Q: What does DFT-PBEsol give for Ra on the Ba site (RaBa) in Ba2Nb5O9 (P4/mmm) (1 out of 4)?
A: The density of states within about 0.4 eV of the Fermi level is 0.201 states/eV per atom.

Task: estimate the DFT-HSE06 result for a neutral vacant In site (VIn) in BiInNi2O6 (R3) (40 atoms per supercell).
Answer: density of states within about 0.4 eV of the Fermi level 0.085 states/eV per atom, spin polarisation near the Fermi level -63.07 %, net spin moment of the cell 7 μB and largest spin moment on one atom 1.614 μB